Calculated properties

added Ge atom in a-Ti37Al27C36, initially placed in the largest voids and relaxed, averaged over sites; RPBE on r2SCAN geometries (remark: not checked against measurements; a learned potential made the glass; an estimate, as the glass settled further at some sites); solution energy (against bulk Ge) 0.60 eV
alpha-alumina, Al-site Nb (Nb_Al), charge +1, spin 1/2, about C1 symmetry, nucleus: Al with 6 O at 1.84 to 1.99 Å, 3.54 Å from the atom with the most spin; r2SCAN on HSE06 geometries; quadrupole coupling eQVzz/h of ²⁷Al -3.24 MHz; net spin on the atom (in its Voronoi cell) 0.006 electrons
Si(111) slab with every first-layer Si singly terminated by H, B atom (bonded to 4 H, and to Si of the surface) of intact adsorbed BH3, surface coverage 0.87 nm⁻²; r2SCAN+rVV10; shortest bond length B-H 1.20 Å; longest bond length B-H 1.29 Å; bond length B-Si (to the surface) 2.22 Å; height above the adsorbate-free surface's top heavy atom 2.2 Å
amorphous In2O3, O atom (neighbours In at 2.06 Å (which has 5 O), In at 2.08 Å (5 O), In at 2.08 Å (5 O); 2.52 Å from the defect) at an O vacancy (charge +2; the missing O was bonded to 4 In; nearest metals In at 2.4 Å, In at 2.4 Å, In at 2.4 Å, In at 2.5 Å and In at 3.1 Å), 1 eV broadening, energy scale calibrated to ZnO's measured peak; r2SCAN with a full core hole (remark: such values missed their lab check; a learned potential made the glass); onset of the O K-edge absorption (where the cross-section reaches 0.25 Mb) 531.26 eV; centroid of the O K-edge absorption (over 528 to 548 eV) 538.72 eV; peak energy of the O K-edge absorption (1st of 5 peaks) 533.0 eV; peak energy of the O K-edge absorption (2nd of 5 peaks) 536.3 eV; peak energy of the O K-edge absorption (3rd of 5 peaks) 537.7 eV; peak energy of the O K-edge absorption (4th of 5 peaks) 540.9 eV
gaseous Sn(allyl), name: (allyl)tin; binary-encounter-Bethe (BEB) theory on G0W0 levels//ωB97X-D3(BJ) (remark: not checked against measurements); electron energy at the peak of the ionization cross section 58 eV
NiCl2(10-14) surface, ligand transfer Cl* + BBr3 → Br* + BClBr2, which hands Br to a top Ni atom (originally bonded to 5 Cl), 1.44 nm^2 surface supercell; HSE06-D3(BJ)//r2SCAN+rVV10 (remark: r2SCAN+rVV10 missed its lab check on barriers; a lower path may exist; the saddle may be that of another motion); activation barrier (from the adsorbed state) 1.54 eV; transition-state energy (relative to the separated reactants) 0.59 eV; reverse barrier (from an intermediate) 1.42 eV; overall barrier (largest rise from any state to a later one, desorption included) 1.54 eV
TiAlN2 (I41/amd), Sb migration by the vacancy mechanism, an ordered alloy, on N's site, paired with a vacancy of N; r2SCAN (remark: not checked against measurements; activation energies built on it missed their lab check); migration barrier (within the (001) plane) 3.73 eV; upper bound on the migration barrier (in all three dimensions) 3.90 eV; top of the highest hop in which the guest moves (above the lowest guest-vacancy pair) 2.73 eV
amorphous In-Ga oxide (In:Ga = 1:2), In atom (bonded to 6 O; 3.23 Å from the defect) at interstitial H (charge -1; as a hydroxyl; nearest metals Ga at 2.4 Å, Ga at 2.5 Å, Ga at 2.7 Å, Ga at 2.8 Å and In at 3.2 Å); r2SCAN (remark: such values missed their lab check, which had only other elements; a learned potential made the glass; it may ionize in a larger cell; metals trap two of the electrons, and in HSE06 such forms are almost never as stable as charge +1); quadrupole coupling C_Q of ¹¹⁵In 145 MHz; field-gradient asymmetry η 0.72